Relaxed structures from a DFT study of an adlayer of atomic O on Al/Ru-terminated RuAl(110)

They can include metastable forms and reference structures, such as a clean host or a free molecule. Learned potentials proposed many of the starting structures, and made any amorphous part.

A slab (Al32ORu32), relaxed in rev-vdW-DF2 with the first 32 atoms held:
65
Lattice="10.3674 0 0 -3.4558 9.7744 0 0 0 22.5" pbc="T T F"
Ru 0.864 1.222 6
Al 3.456 1.222 6
Ru 6.048 1.222 6
Al 8.639 1.222 6
Al 0 3.665 6
Ru 2.592 3.665 6
Al 5.184 3.665 6
Ru 7.776 3.665 6
Ru -0.864 6.109 6
Al 1.728 6.109 6
Ru 4.32 6.109 6
Al 6.912 6.109 6
Al -1.728 8.553 6
Ru 0.864 8.553 6
Al 3.456 8.553 6
Ru 6.048 8.553 6
Al 0 0 8.116
Ru 2.592 0 8.116
Al 5.184 0 8.116
Ru 7.776 0 8.116
Ru -0.864 2.444 8.116
Al 1.728 2.444 8.116
Ru 4.32 2.444 8.116
Al 6.912 2.444 8.116
Al -1.728 4.887 8.116
Ru 0.864 4.887 8.116
Al 3.456 4.887 8.116
Ru 6.048 4.887 8.116
Ru -2.592 7.331 8.116
Al 0 7.331 8.116
Ru 2.592 7.331 8.116
Al 5.184 7.331 8.116
Ru 0.864 1.224 10.207
Al 3.456 1.218 10.206
Ru 6.052 1.22 10.202
Al 8.64 1.221 10.234
Al 0.005 3.666 10.198
Ru 2.595 3.675 10.239
Al 5.194 3.658 10.211
Ru 7.779 3.662 10.202
Ru -0.853 6.114 10.214
Al 1.73 6.108 10.204
Ru 4.312 6.103 10.239
Al 6.915 6.11 10.206
Ru 0.863 8.541 10.214
Al 3.457 8.548 10.198
Al -1.738 8.56 10.204
Ru 6.045 8.552 10.207
Ru 2.558 0.015 12.3
Al 1.761 2.437 12.318
Ru 4.377 2.371 12.3
Ru -0.829 2.505 12.298
Al -1.707 4.933 12.346
Ru 0.841 4.928 12.347
Ru 6.135 4.858 12.3
Ru 2.545 7.339 12.347
Al 5.201 7.302 12.318
Al -0.083 7.39 12.305
Ru 7.75 7.358 12.3
Al 1.692 9.74 12.346
Ru 4.274 9.721 12.298
Al 10.317 0.035 12.357
Al 6.965 2.406 12.354
Al 3.64 4.757 12.372
O 2.428 5.614 13.398

A slab (Al32ORu32), relaxed in rev-vdW-DF2 with the first 32 atoms held:
65
Lattice="10.3674 0 0 -3.4558 9.7744 0 0 0 22.5" pbc="T T F"
Ru 0.864 1.222 6
Al 3.456 1.222 6
Ru 6.048 1.222 6
Al 8.639 1.222 6
Al 0 3.665 6
Ru 2.592 3.665 6
Al 5.184 3.665 6
Ru 7.776 3.665 6
Ru -0.864 6.109 6
Al 1.728 6.109 6
Ru 4.32 6.109 6
Al 6.912 6.109 6
Al -1.728 8.553 6
Ru 0.864 8.553 6
Al 3.456 8.553 6
Ru 6.048 8.553 6
Al 0 0 8.116
Ru 2.592 0 8.116
Al 5.184 0 8.116
Ru 7.776 0 8.116
Ru -0.864 2.444 8.116
Al 1.728 2.444 8.116
Ru 4.32 2.444 8.116
Al 6.912 2.444 8.116
Al -1.728 4.887 8.116
Ru 0.864 4.887 8.116
Al 3.456 4.887 8.116
Ru 6.048 4.887 8.116
Ru -2.592 7.331 8.116
Al 0 7.331 8.116
Ru 2.592 7.331 8.116
Al 5.184 7.331 8.116
Ru 0.863 1.222 10.212
Al 3.45 1.222 10.209
Ru 6.047 1.222 10.232
Al 8.645 1.22 10.209
Al 0.004 3.672 10.205
Ru 2.594 3.664 10.206
Al 5.182 3.671 10.209
Ru 7.774 3.661 10.22
Ru -0.864 6.11 10.214
Al 1.723 6.103 10.206
Ru 4.319 6.109 10.212
Al 6.916 6.112 10.206
Al -1.729 8.548 10.205
Al 3.46 8.548 10.209
Ru 0.868 8.556 10.22
Ru 6.048 8.552 10.207
Ru 7.743 0.023 12.275
Al 1.777 2.444 12.318
Ru 4.355 2.419 12.273
Ru -0.831 2.464 12.292
Al 3.471 4.841 12.318
Al -1.722 4.895 12.35
Ru 0.866 4.886 12.314
Ru 6.057 4.924 12.295
Ru -2.592 7.332 12.312
Ru 2.585 7.293 12.292
Al 5.17 7.375 12.318
Ru -0.895 9.753 12.295
Al 6.865 9.773 12.318
Al -0.004 7.322 12.35
Al 6.979 2.537 12.454
Al 1.662 9.68 12.454
O 6.05 1.221 13.347

A slab (Al32O4Ru32), relaxed in rev-vdW-DF2 with the first 32 atoms held:
68
Lattice="10.3674 0 0 -3.4558 9.7744 0 0 0 22.5" pbc="T T F"
Ru 0.864 1.222 6
Al 3.456 1.222 6
Ru 6.048 1.222 6
Al 8.639 1.222 6
Al 0 3.665 6
Ru 2.592 3.665 6
Al 5.184 3.665 6
Ru 7.776 3.665 6
Ru -0.864 6.109 6
Al 1.728 6.109 6
Ru 4.32 6.109 6
Al 6.912 6.109 6
Al -1.728 8.553 6
Ru 0.864 8.553 6
Al 3.456 8.553 6
Ru 6.048 8.553 6
Al 0 0 8.116
Ru 2.592 0 8.116
Al 5.184 0 8.116
Ru 7.776 0 8.116
Ru -0.864 2.444 8.116
Al 1.728 2.444 8.116
Ru 4.32 2.444 8.116
Al 6.912 2.444 8.116
Al -1.728 4.887 8.116
Ru 0.864 4.887 8.116
Al 3.456 4.887 8.116
Ru 6.048 4.887 8.116
Ru -2.592 7.331 8.116
Al 0 7.331 8.116
Ru 2.592 7.331 8.116
Al 5.184 7.331 8.116
Ru 0.887 1.206 10.215
Al 3.491 1.196 10.179
Al 8.677 1.196 10.168
Al 0.037 3.639 10.169
Ru 2.614 3.649 10.215
Al 5.219 3.64 10.179
Al 1.765 6.083 10.168
Ru 4.342 6.093 10.215
Al 6.947 6.084 10.178
Al -1.692 8.528 10.179
Al 3.493 8.526 10.168
Ru 6.07 8.537 10.215
Ru 6.072 1.204 10.296
Ru 7.8 3.648 10.296
Ru -0.84 6.092 10.296
Ru 0.889 8.535 10.296
Ru 2.449 0.1 12.235
Ru 7.699 0.054 12.231
Ru 4.177 2.545 12.235
Ru 9.427 2.497 12.232
Ru 0.788 4.941 12.232
Ru 5.906 4.988 12.235
Ru 2.515 7.386 12.231
Ru 7.633 7.431 12.234
Al 10.243 0.088 12.297
Al 1.603 2.531 12.297
Al 3.332 4.976 12.297
Al 5.059 7.419 12.297
Al 5.035 0.106 12.655
Al 6.764 2.548 12.655
Al 8.493 4.991 12.654
Al -0.148 7.435 12.655
O 6.302 1.042 13.544
O 8.029 3.486 13.543
O -0.609 5.929 13.544
O 1.118 8.373 13.543

A slab (Al32O4Ru32), relaxed in rev-vdW-DF2 with the first 32 atoms held:
68
Lattice="10.3674 0 0 -3.4558 9.7744 0 0 0 22.5" pbc="T T F"
Ru 0.864 1.222 6
Al 3.456 1.222 6
Ru 6.048 1.222 6
Al 8.639 1.222 6
Al 0 3.665 6
Ru 2.592 3.665 6
Al 5.184 3.665 6
Ru 7.776 3.665 6
Ru -0.864 6.109 6
Al 1.728 6.109 6
Ru 4.32 6.109 6
Al 6.912 6.109 6
Al -1.728 8.553 6
Ru 0.864 8.553 6
Al 3.456 8.553 6
Ru 6.048 8.553 6
Al 0 0 8.116
Ru 2.592 0 8.116
Al 5.184 0 8.116
Ru 7.776 0 8.116
Ru -0.864 2.444 8.116
Al 1.728 2.444 8.116
Ru 4.32 2.444 8.116
Al 6.912 2.444 8.116
Al -1.728 4.887 8.116
Ru 0.864 4.887 8.116
Al 3.456 4.887 8.116
Ru 6.048 4.887 8.116
Ru -2.592 7.331 8.116
Al 0 7.331 8.116
Ru 2.592 7.331 8.116
Al 5.184 7.331 8.116
Al 3.53 1.236 10.18
Al 8.702 1.226 10.18
Al 0.018 3.605 10.18
Al 5.195 3.59 10.18
Ru 2.588 3.668 10.196
Al 1.791 6.112 10.18
Al 6.987 6.123 10.18
Al -1.716 8.478 10.18
Al 3.473 8.492 10.18
Ru 6.044 8.555 10.196
Ru 0.931 1.174 10.255
Ru 6.098 1.186 10.254
Ru 7.783 3.66 10.3
Ru -0.814 6.074 10.254
Ru 4.387 6.061 10.256
Ru 0.872 8.547 10.3
Ru 2.395 0.139 12.187
Ru 7.637 0.098 12.198
Ru 0.725 4.985 12.198
Ru 5.85 5.027 12.186
Al 10.19 0.003 12.318
Ru 9.499 2.447 12.29
Ru 4.237 2.502 12.289
Al 1.666 2.61 12.318
Al 3.278 4.889 12.319
Ru 2.588 7.334 12.29
Ru 7.693 7.39 12.289
Al 5.122 7.498 12.319
Al 4.98 0.012 12.606
Al 6.832 2.632 12.606
Al 8.436 4.901 12.606
Al -0.08 7.518 12.606
O 6.035 1.231 13.413
O -0.874 6.116 13.414
O 8.114 3.427 13.599
O 1.202 8.313 13.599

A slab (Al32O4Ru32), relaxed in rev-vdW-DF2 with the first 32 atoms held:
68
Lattice="10.3674 0 0 -3.4558 9.7744 0 0 0 22.5" pbc="T T F"
Ru 0.864 1.222 6
Al 3.456 1.222 6
Ru 6.048 1.222 6
Al 8.639 1.222 6
Al 0 3.665 6
Ru 2.592 3.665 6
Al 5.184 3.665 6
Ru 7.776 3.665 6
Ru -0.864 6.109 6
Al 1.728 6.109 6
Ru 4.32 6.109 6
Al 6.912 6.109 6
Al -1.728 8.553 6
Ru 0.864 8.553 6
Al 3.456 8.553 6
Ru 6.048 8.553 6
Al 0 0 8.116
Ru 2.592 0 8.116
Al 5.184 0 8.116
Ru 7.776 0 8.116
Ru -0.864 2.444 8.116
Al 1.728 2.444 8.116
Ru 4.32 2.444 8.116
Al 6.912 2.444 8.116
Al -1.728 4.887 8.116
Ru 0.864 4.887 8.116
Al 3.456 4.887 8.116
Ru 6.048 4.887 8.116
Ru -2.592 7.331 8.116
Al 0 7.331 8.116
Ru 2.592 7.331 8.116
Al 5.184 7.331 8.116
Ru 0.872 1.206 10.245
Al 3.461 1.217 10.171
Al 8.654 1.231 10.186
Al 0.012 3.655 10.179
Ru 2.598 3.662 10.2
Al 5.193 3.652 10.209
Ru 7.776 3.669 10.249
Ru -0.849 6.11 10.249
Al 1.759 6.105 10.183
Ru 4.343 6.085 10.206
Al 6.931 6.128 10.178
Al -1.728 8.535 10.188
Al 3.462 8.504 10.184
Ru 6.046 8.561 10.229
Ru 6.061 1.207 10.266
Ru 0.865 8.554 10.283
Ru 7.614 0.049 12.223
Ru 4.221 2.422 12.242
Ru 6.047 4.986 12.237
Ru 2.498 0.03 12.299
Al 10.096 0.159 12.307
Al 1.656 2.496 12.28
Ru 9.438 2.56 12.267
Ru 0.854 4.91 12.255
Al 3.475 4.882 12.301
Ru 2.57 7.282 12.288
Ru -2.592 7.353 12.337
Al 5.099 7.386 12.257
Al -1.694 5.017 12.512
Al -0.018 7.292 12.474
Al 6.789 2.535 12.579
Al 1.557 9.714 12.653
O -2.517 9.114 13.361
O 6.113 1.114 13.477
O 7.909 3.659 13.456
O 1.078 8.234 13.576

A slab (Al32O6Ru32), relaxed in rev-vdW-DF2 with the first 32 atoms held:
70
Lattice="10.3674 0 0 -3.4558 9.7744 0 0 0 22.5" pbc="T T F"
Ru 0.864 1.222 6
Al 3.456 1.222 6
Ru 6.048 1.222 6
Al 8.639 1.222 6
Al 0 3.665 6
Ru 2.592 3.665 6
Al 5.184 3.665 6
Ru 7.776 3.665 6
Ru -0.864 6.109 6
Al 1.728 6.109 6
Ru 4.32 6.109 6
Al 6.912 6.109 6
Al -1.728 8.553 6
Ru 0.864 8.553 6
Al 3.456 8.553 6
Ru 6.048 8.553 6
Al 0 0 8.116
Ru 2.592 0 8.116
Al 5.184 0 8.116
Ru 7.776 0 8.116
Ru -0.864 2.444 8.116
Al 1.728 2.444 8.116
Ru 4.32 2.444 8.116
Al 6.912 2.444 8.116
Al -1.728 4.887 8.116
Ru 0.864 4.887 8.116
Al 3.456 4.887 8.116
Ru 6.048 4.887 8.116
Ru -2.592 7.331 8.116
Al 0 7.331 8.116
Ru 2.592 7.331 8.116
Al 5.184 7.331 8.116
Ru 0.885 1.22 10.234
Al 3.478 1.206 10.178
Al 8.669 1.2 10.157
Ru 2.601 3.646 10.234
Al 0.016 3.655 10.177
Al 5.185 3.665 10.155
Al 1.757 6.087 10.157
Ru 4.341 6.107 10.234
Al 6.934 6.093 10.178
Al 3.472 8.542 10.177
Ru 6.057 8.533 10.234
Al -1.727 8.552 10.155
Ru 6.056 1.223 10.286
Ru 7.778 3.657 10.287
Ru -0.856 6.11 10.286
Ru 0.866 8.544 10.287
Ru 7.706 0.101 12.242
Ru 9.384 2.476 12.241
Ru 0.794 4.988 12.242
Ru 2.473 7.364 12.24
Ru 2.499 0.039 12.28
Al 10.25 0.083 12.257
Ru 4.252 2.518 12.28
Al 1.491 2.611 12.312
Ru 5.955 4.926 12.28
Al 3.338 4.971 12.257
Ru 7.708 7.405 12.28
Al 4.947 7.498 12.312
Al 5.13 0.039 12.591
Al 8.586 4.926 12.591
Al 6.778 2.538 12.669
Al -0.134 7.425 12.669
O 2.693 1.762 13.349
O 6.149 6.649 13.349
O 6.272 1.051 13.556
O 8.01 3.512 13.555
O -0.639 5.939 13.556
O 1.098 8.399 13.555

A slab (Al32O6Ru32), relaxed in rev-vdW-DF2 with the first 32 atoms held:
70
Lattice="10.3674 0 0 -3.4558 9.7744 0 0 0 22.5" pbc="T T F"
Ru 0.864 1.222 6
Al 3.456 1.222 6
Ru 6.048 1.222 6
Al 8.639 1.222 6
Al 0 3.665 6
Ru 2.592 3.665 6
Al 5.184 3.665 6
Ru 7.776 3.665 6
Ru -0.864 6.109 6
Al 1.728 6.109 6
Ru 4.32 6.109 6
Al 6.912 6.109 6
Al -1.728 8.553 6
Ru 0.864 8.553 6
Al 3.456 8.553 6
Ru 6.048 8.553 6
Al 0 0 8.116
Ru 2.592 0 8.116
Al 5.184 0 8.116
Ru 7.776 0 8.116
Ru -0.864 2.444 8.116
Al 1.728 2.444 8.116
Ru 4.32 2.444 8.116
Al 6.912 2.444 8.116
Al -1.728 4.887 8.116
Ru 0.864 4.887 8.116
Al 3.456 4.887 8.116
Ru 6.048 4.887 8.116
Ru -2.592 7.331 8.116
Al 0 7.331 8.116
Ru 2.592 7.331 8.116
Al 5.184 7.331 8.116
Al 3.493 1.222 10.154
Ru 6.065 1.212 10.193
Al 8.639 1.222 10.208
Al 0.007 3.649 10.163
Al 5.212 3.645 10.2
Ru 7.79 3.652 10.193
Al 1.745 6.097 10.182
Al 6.923 6.074 10.154
Al -1.703 8.535 10.174
Al 3.474 8.552 10.163
Ru 0.869 1.186 10.28
Ru 2.597 3.67 10.286
Ru -0.849 6.114 10.266
Ru 4.317 6.103 10.287
Ru 0.865 8.537 10.266
Ru 6.083 8.56 10.28
Al 5.142 0.079 12.247
Ru 4.294 2.429 12.247
Ru -0.894 2.54 12.242
Ru 6.054 4.917 12.247
Al 8.552 4.899 12.247
Ru 4.218 9.77 12.243
Ru 2.511 0.132 12.271
Al 6.88 2.466 12.271
Ru 0.81 4.932 12.3
Al -0.129 7.422 12.345
Ru 2.532 7.367 12.3
Ru 7.624 7.362 12.271
Al 10.194 0.122 12.599
Al 1.687 2.567 12.627
Al 3.48 4.87 12.601
Al 5.054 7.328 12.627
O 1.071 6.574 13.414
O -1.325 8.268 13.396
O 0.881 1.236 13.517
O 6.04 8.531 13.518
O 2.904 3.48 13.58
O 4.599 5.876 13.581

A slab (Al32O6Ru32), relaxed in rev-vdW-DF2 with the first 32 atoms held:
70
Lattice="10.3674 0 0 -3.4558 9.7744 0 0 0 22.5" pbc="T T F"
Ru 0.864 1.222 6
Al 3.456 1.222 6
Ru 6.048 1.222 6
Al 8.639 1.222 6
Al 0 3.665 6
Ru 2.592 3.665 6
Al 5.184 3.665 6
Ru 7.776 3.665 6
Ru -0.864 6.109 6
Al 1.728 6.109 6
Ru 4.32 6.109 6
Al 6.912 6.109 6
Al -1.728 8.553 6
Ru 0.864 8.553 6
Al 3.456 8.553 6
Ru 6.048 8.553 6
Al 0 0 8.116
Ru 2.592 0 8.116
Al 5.184 0 8.116
Ru 7.776 0 8.116
Ru -0.864 2.444 8.116
Al 1.728 2.444 8.116
Ru 4.32 2.444 8.116
Al 6.912 2.444 8.116
Al -1.728 4.887 8.116
Ru 0.864 4.887 8.116
Al 3.456 4.887 8.116
Ru 6.048 4.887 8.116
Ru -2.592 7.331 8.116
Al 0 7.331 8.116
Ru 2.592 7.331 8.116
Al 5.184 7.331 8.116
Ru 0.872 1.197 10.241
Al 3.448 1.221 10.167
Ru 6.056 1.209 10.238
Al 8.662 1.242 10.189
Al 5.194 3.65 10.182
Al 0.019 3.654 10.167
Ru 2.59 3.672 10.222
Al 1.744 6.107 10.188
Al 6.93 6.123 10.172
Al -1.732 8.535 10.176
Al 3.454 8.512 10.164
Ru 6.048 8.557 10.247
Ru 7.775 3.667 10.254
Ru -0.855 6.111 10.259
Ru 4.339 6.089 10.273
Ru 0.865 8.563 10.272
Ru 7.574 0.081 12.2
Ru 4.345 2.349 12.213
Al 10.084 0.178 12.333
Al 1.741 2.435 12.28
Ru -0.848 2.568 12.256
Al 3.612 4.745 12.329
Ru 0.869 4.897 12.319
Ru 6.099 4.956 12.261
Ru 2.526 7.331 12.3
Al 4.983 7.498 12.305
Ru -0.978 9.763 12.281
Ru -2.562 7.311 12.364
Al -0.054 7.298 12.424
Al -1.643 4.965 12.462
Al 6.93 2.58 12.613
Al 1.534 9.655 12.688
O 6.009 1.211 13.395
O 2.426 5.587 13.383
O 6.142 6.657 13.382
O -2.545 9.095 13.369
O 8.064 3.655 13.536
O 0.919 8.242 13.618

A slab (Al32O6Ru32), relaxed in rev-vdW-DF2 with the first 32 atoms held:
70
Lattice="10.3674 0 0 -3.4558 9.7744 0 0 0 22.5" pbc="T T F"
Ru 0.864 1.222 6
Al 3.456 1.222 6
Ru 6.048 1.222 6
Al 8.639 1.222 6
Al 0 3.665 6
Ru 2.592 3.665 6
Al 5.184 3.665 6
Ru 7.776 3.665 6
Ru -0.864 6.109 6
Al 1.728 6.109 6
Ru 4.32 6.109 6
Al 6.912 6.109 6
Al -1.728 8.553 6
Ru 0.864 8.553 6
Al 3.456 8.553 6
Ru 6.048 8.553 6
Al 0 0 8.116
Ru 2.592 0 8.116
Al 5.184 0 8.116
Ru 7.776 0 8.116
Ru -0.864 2.444 8.116
Al 1.728 2.444 8.116
Ru 4.32 2.444 8.116
Al 6.912 2.444 8.116
Al -1.728 4.887 8.116
Ru 0.864 4.887 8.116
Al 3.456 4.887 8.116
Ru 6.048 4.887 8.116
Ru -2.592 7.331 8.116
Al 0 7.331 8.116
Ru 2.592 7.331 8.116
Al 5.184 7.331 8.116
Al 3.522 1.177 10.136
Al 0.008 3.646 10.144
Al 5.228 3.672 10.141
Al 1.789 6.104 10.15
Al 8.635 1.2 10.16
Ru 4.317 6.089 10.242
Al 6.901 6.103 10.179
Al -1.705 8.514 10.166
Al 3.498 8.531 10.16
Ru 6.08 8.556 10.227
Ru 0.877 1.214 10.273
Ru 6.071 1.216 10.317
Ru 2.597 3.634 10.307
Ru 7.782 3.667 10.301
Ru -0.845 6.093 10.27
Ru 0.876 8.531 10.312
Ru 2.424 0.151 12.146
Ru 4.234 2.557 12.131
Ru 0.699 5.029 12.132
Ru 7.737 0.02 12.232
Ru -0.805 2.389 12.166
Ru 5.971 4.91 12.237
Ru 7.749 7.329 12.225
Ru 2.561 7.398 12.229
Al 5.152 7.348 12.29
Al 3.339 5.016 12.457
Al 6.788 9.659 12.487
Al 6.903 2.469 12.622
Al 8.567 4.772 12.636
Al -0.069 7.571 12.643
Al 5.029 0.131 12.655
Al 1.687 2.701 12.706
O 0.836 1.22 13.35
O -0.885 6.139 13.398
O 6.343 1.016 13.539
O 2.98 3.604 13.576
O 7.332 3.918 13.617
O 1.226 8.385 13.591

A slab (Al32O8Ru32), relaxed in rev-vdW-DF2 with the first 32 atoms held:
72
Lattice="10.3674 0 0 -3.4558 9.7744 0 0 0 22.5" pbc="T T F"
Ru 0.864 1.222 6
Al 3.456 1.222 6
Ru 6.048 1.222 6
Al 8.639 1.222 6
Al 0 3.665 6
Ru 2.592 3.665 6
Al 5.184 3.665 6
Ru 7.776 3.665 6
Ru -0.864 6.109 6
Al 1.728 6.109 6
Ru 4.32 6.109 6
Al 6.912 6.109 6
Al -1.728 8.553 6
Ru 0.864 8.553 6
Al 3.456 8.553 6
Ru 6.048 8.553 6
Al 0 0 8.116
Ru 2.592 0 8.116
Al 5.184 0 8.116
Ru 7.776 0 8.116
Ru -0.864 2.444 8.116
Al 1.728 2.444 8.116
Ru 4.32 2.444 8.116
Al 6.912 2.444 8.116
Al -1.728 4.887 8.116
Ru 0.864 4.887 8.116
Al 3.456 4.887 8.116
Ru 6.048 4.887 8.116
Ru -2.592 7.331 8.116
Al 0 7.331 8.116
Ru 2.592 7.331 8.116
Al 5.184 7.331 8.116
Al 3.535 1.166 10.12
Al 8.719 1.166 10.12
Al 0.079 3.609 10.12
Al 5.263 3.609 10.12
Al 1.807 6.053 10.12
Al 6.991 6.053 10.12
Al -1.649 8.496 10.12
Al 3.535 8.497 10.12
Ru 0.897 1.199 10.335
Ru 6.08 1.199 10.334
Ru 2.624 3.643 10.333
Ru 7.808 3.643 10.334
Ru -0.831 6.086 10.334
Ru 4.352 6.086 10.334
Ru 0.896 8.53 10.334
Ru 6.08 8.53 10.334
Ru 2.394 0.14 12.12
Ru 7.577 0.141 12.12
Ru 4.121 2.584 12.12
Ru 9.306 2.583 12.121
Ru 0.665 5.028 12.119
Ru 5.848 5.029 12.12
Ru 2.393 7.472 12.119
Ru 7.577 7.471 12.12
Al 4.953 0.163 12.725
Al 10.137 0.163 12.727
Al 1.497 2.606 12.725
Al 6.681 2.608 12.724
Al 8.409 5.05 12.725
Al 3.225 5.051 12.724
Al -0.231 7.493 12.725
Al 4.953 7.495 12.726
O 1.116 1.044 13.571
O 6.298 1.046 13.57
O 2.84 3.49 13.569
O 8.027 3.488 13.57
O -0.614 5.932 13.57
O 4.57 5.933 13.57
O 1.113 8.376 13.57
O 6.299 8.375 13.572

A slab (Al32O8Ru32), relaxed in rev-vdW-DF2 with the first 32 atoms held:
72
Lattice="10.3674 0 0 -3.4558 9.7744 0 0 0 22.5" pbc="T T F"
Ru 0.864 1.222 6
Al 3.456 1.222 6
Ru 6.048 1.222 6
Al 8.639 1.222 6
Al 0 3.665 6
Ru 2.592 3.665 6
Al 5.184 3.665 6
Ru 7.776 3.665 6
Ru -0.864 6.109 6
Al 1.728 6.109 6
Ru 4.32 6.109 6
Al 6.912 6.109 6
Al -1.728 8.553 6
Ru 0.864 8.553 6
Al 3.456 8.553 6
Ru 6.048 8.553 6
Al 0 0 8.116
Ru 2.592 0 8.116
Al 5.184 0 8.116
Ru 7.776 0 8.116
Ru -0.864 2.444 8.116
Al 1.728 2.444 8.116
Ru 4.32 2.444 8.116
Al 6.912 2.444 8.116
Al -1.728 4.887 8.116
Ru 0.864 4.887 8.116
Al 3.456 4.887 8.116
Ru 6.048 4.887 8.116
Ru -2.592 7.331 8.116
Al 0 7.331 8.116
Ru 2.592 7.331 8.116
Al 5.184 7.331 8.116
Al 0.018 3.652 10.143
Al 5.171 3.673 10.143
Al 3.473 8.539 10.144
Al -1.741 8.56 10.143
Al 3.453 1.225 10.17
Al 8.653 1.214 10.171
Al 1.742 6.101 10.171
Al 6.909 6.113 10.17
Ru 0.868 1.218 10.264
Ru 6.053 1.221 10.285
Ru 2.594 3.664 10.264
Ru 7.777 3.662 10.286
Ru -0.859 6.108 10.285
Ru 4.324 6.106 10.264
Ru 0.865 8.549 10.286
Ru 6.05 8.551 10.264
Ru 7.718 0.01 12.255
Ru 4.373 2.435 12.255
Al 1.629 2.514 12.299
Ru 9.475 2.495 12.256
Al 3.549 4.821 12.302
Ru 6.074 4.84 12.254
Ru 0.806 4.897 12.255
Ru -2.538 7.322 12.255
Ru 2.564 7.382 12.256
Al 5.085 7.401 12.299
Al -3.363 9.708 12.302
Ru -0.838 9.727 12.254
Al 6.875 2.47 12.633
Al -1.698 4.865 12.626
Al -0.036 7.357 12.633
Al 1.758 9.753 12.626
O 9.276 0.77 13.355
O 2.813 1.674 13.351
O 2.365 5.657 13.354
O 6.269 6.562 13.351
O 6.062 1.21 13.588
O 7.806 3.644 13.589
O -0.849 6.096 13.588
O 0.895 8.531 13.589

A slab (Al32O8Ru32), relaxed in rev-vdW-DF2 with the first 32 atoms held:
72
Lattice="10.3674 0 0 -3.4558 9.7744 0 0 0 22.5" pbc="T T F"
Ru 0.864 1.222 6
Al 3.456 1.222 6
Ru 6.048 1.222 6
Al 8.639 1.222 6
Al 0 3.665 6
Ru 2.592 3.665 6
Al 5.184 3.665 6
Ru 7.776 3.665 6
Ru -0.864 6.109 6
Al 1.728 6.109 6
Ru 4.32 6.109 6
Al 6.912 6.109 6
Al -1.728 8.553 6
Ru 0.864 8.553 6
Al 3.456 8.553 6
Ru 6.048 8.553 6
Al 0 0 8.116
Ru 2.592 0 8.116
Al 5.184 0 8.116
Ru 7.776 0 8.116
Ru -0.864 2.444 8.116
Al 1.728 2.444 8.116
Ru 4.32 2.444 8.116
Al 6.912 2.444 8.116
Al -1.728 4.887 8.116
Ru 0.864 4.887 8.116
Al 3.456 4.887 8.116
Ru 6.048 4.887 8.116
Ru -2.592 7.331 8.116
Al 0 7.331 8.116
Ru 2.592 7.331 8.116
Al 5.184 7.331 8.116
Al 0.024 3.653 10.149
Al 5.195 3.658 10.14
Al 3.476 8.534 10.148
Al -1.736 8.558 10.143
Al 3.467 1.203 10.151
Al 8.651 1.214 10.169
Al 1.782 6.07 10.164
Al 6.932 6.105 10.152
Ru 0.877 1.205 10.255
Ru 6.045 1.215 10.262
Ru 2.607 3.646 10.258
Ru 7.78 3.671 10.262
Ru -0.832 6.132 10.349
Ru 4.342 6.102 10.258
Ru 0.853 8.515 10.35
Ru 6.068 8.547 10.255
Ru 7.615 0.069 12.222
Ru 4.297 2.435 12.234
Ru 9.386 2.57 12.222
Ru 6.049 4.912 12.234
Al 10.092 0.193 12.323
Al 1.515 2.571 12.288
Al 3.522 4.84 12.294
Ru 0.793 4.945 12.263
Ru -2.592 7.377 12.278
Ru 2.514 7.379 12.262
Al 4.992 7.49 12.287
Ru -0.907 9.758 12.277
Al 6.816 2.512 12.629
Al -1.718 4.999 12.677
Al 1.626 9.728 12.677
Al -0.071 7.38 12.778
O 2.716 1.748 13.332
O 6.168 6.631 13.331
O 2.36 5.663 13.37
O -2.535 9.123 13.355
O 6.17 1.096 13.53
O 7.937 3.591 13.53
O -0.589 5.941 13.691
O 1.112 8.35 13.691

A slab (Al32O8Ru32), relaxed in rev-vdW-DF2 with the first 32 atoms held:
72
Lattice="10.3674 0 0 -3.4558 9.7744 0 0 0 22.5" pbc="T T F"
Ru 0.864 1.222 6
Al 3.456 1.222 6
Ru 6.048 1.222 6
Al 8.639 1.222 6
Al 0 3.665 6
Ru 2.592 3.665 6
Al 5.184 3.665 6
Ru 7.776 3.665 6
Ru -0.864 6.109 6
Al 1.728 6.109 6
Ru 4.32 6.109 6
Al 6.912 6.109 6
Al -1.728 8.553 6
Ru 0.864 8.553 6
Al 3.456 8.553 6
Ru 6.048 8.553 6
Al 0 0 8.116
Ru 2.592 0 8.116
Al 5.184 0 8.116
Ru 7.776 0 8.116
Ru -0.864 2.444 8.116
Al 1.728 2.444 8.116
Ru 4.32 2.444 8.116
Al 6.912 2.444 8.116
Al -1.728 4.887 8.116
Ru 0.864 4.887 8.116
Al 3.456 4.887 8.116
Ru 6.048 4.887 8.116
Ru -2.592 7.331 8.116
Al 0 7.331 8.116
Ru 2.592 7.331 8.116
Al 5.184 7.331 8.116
Al 3.483 1.166 10.13
Al 0.055 3.636 10.1
Al 5.248 3.62 10.144
Al 6.975 6.103 10.132
Al 3.499 8.509 10.101
Al 8.694 1.186 10.158
Al 1.741 6.103 10.154
Al -1.673 8.511 10.176
Ru 0.878 1.176 10.33
Ru 6.078 1.212 10.287
Ru 7.794 3.64 10.287
Ru 2.617 3.675 10.301
Ru -0.84 6.078 10.304
Ru 4.321 6.082 10.295
Ru 0.898 8.541 10.303
Ru 6.094 8.556 10.329
Ru 7.553 0.032 12.124
Ru 4.139 2.513 12.119
Ru 9.404 2.644 12.127
Ru 5.912 5.039 12.119
Ru 0.81 4.902 12.248
Ru 2.483 0.118 12.284
Al -0.101 7.408 12.348
Ru 2.565 7.375 12.25
Ru 7.631 7.393 12.287
Al 5.032 0.153 12.434
Al 8.433 4.977 12.437
Al 10.093 0.193 12.69
Al 1.572 2.508 12.687
Al 6.7 2.596 12.699
Al 3.421 4.898 12.694
Al 5.077 7.466 12.678
O 1.121 6.534 13.372
O -1.266 8.229 13.418
O 6.247 1.03 13.505
O 8.027 3.538 13.511
O 1.016 1.069 13.593
O 2.792 3.486 13.587
O 4.517 6 13.569
O 6.247 8.46 13.595
